RbFeScF6 (C2) | HSE06 | calculated least direct gap: 4.20 eV
KNa2ZnF6 (P2_1/c) | HSE06 | calculated least direct gap: 1.28 eV
KAgBaCl4 (P2_1/m) | r2SCAN+rVV10 | calculated least direct gap: 3.77 eV
Cs2PdIrO4 (Amm2) | HSE06 | calculated least direct gap: 2.60 eV